DFT results

Q: What does r2SCAN+rVV10 give for Sc(NH3)2Cl3 [#2]?
A: The electron effective mass in a direction tilted 5 degrees from the a axis is 2.3 m₀ and the effective electron mass at 16° to the b* axis is 7.6 m₀.

Task: estimate the r2SCAN+rVV10 result for LaY2ScS6 [#146].
Answer: m_n* parallel to the (001) plane 1.4 m₀ and effective mass of electrons along the crystallographic c axis 3.6 m₀

Task: estimate the r2SCAN+rVV10 result for Ag2MnSiSe4 [#121].
Answer: m_n* parallel to the (001) plane 0.24 m₀ and effective mass of electrons along the crystallographic c axis 0.29 m₀

Q: What does r2SCAN+U give for La5V2O12 [#5]?
A: The conduction-band effective mass along b is 7.5 m₀ and the electron effective mass along the a axis is 23 m₀.

Task: estimate the r2SCAN+U result for NiIn2SnO6 [#146].
Answer: m_n* parallel to the (001) plane 0.23 m₀ and effective mass of electrons along the crystallographic c axis 0.24 m₀

Task: estimate the r2SCAN meta-GGA result for Ag2Al2SeS3 [C2].
Answer: electron effective mass in a direction tilted 23 degrees from the perpendicular to the ab plane 0.22 m₀, conduction-band effective mass along b 0.24 m₀ and electron effective mass in a direction tilted 23 degrees from the a axis 0.24 m₀

Q: What does r2SCAN meta-GGA give for Ba8In8O19 [Cm]?
A: The conduction-band effective mass along b is 0.38 m₀, the conduction-band effective mass at 9° from [10−1] is 0.67 m₀ and the conduction-band effective mass at 8° from [101] is 0.74 m₀.

Q: What does r2SCAN+U give for vanadyl difluoride [#1]?
A: The electron effective mass in a direction tilted 8 degrees from the a axis is 7.3 m₀ and the conduction-band effective mass at 17° from [1−11] is 23 m₀.

Task: estimate the r2SCAN meta-GGA result for Cd2UOsO8 [#65].
Answer: electron effective mass along the a axis 2.0 m₀, conduction-band effective mass along b 3.2 m₀ and effective mass of electrons along the crystallographic c axis 3.9 m₀

Task: estimate the r2SCAN+rVV10 result for ErSI [#59].
Answer: electron effective mass along the a axis 0.46 m₀, conduction-band effective mass along b 1.2 m₀ and effective mass of electrons along the crystallographic c axis 1.9 m₀

Q: What does r2SCAN+rVV10 give for CsKLiI3 [#63]?
A: The electron effective mass along the a axis is 0.33 m₀, the effective mass of electrons along the crystallographic c axis is 0.36 m₀ and the conduction-band effective mass along b is 0.37 m₀.

Q: What does r2SCAN+rVV10 give for C4H6O3 [#14]?
A: The electron effective mass at 2° from the c axis is 1.9 m₀, the conduction-band effective mass along b is 2.5 m₀ and the electron effective mass at 2° from the normal to the bc plane is 5.1 m₀.